monoclinic ZrO₂, pair made of a C dopant on an O site and an Y dopant on a Zr site (C_{O}–Y_{Zr}), charge 0, spin 1/2, on the O site with 3 Zr at a mean 2.09 Å, about C1 symmetry, nucleus: Zr with 7 O at 2.04 to 2.28 Å, 3.17 Å from the atom with the most spin by HSE06 (remark: the isotropic part is numerically unsure by about 3 MHz; the isotropic part lacks core polarization) → ⁹¹Zr hyperfine interaction tensor eigenvalue closest to zero -13.8 MHz, zirconium-91 principal hyperfine coupling (intermediate in magnitude) -14.5 MHz, ⁹¹Zr hyperfine interaction tensor eigenvalue of greatest magnitude -20.2 MHz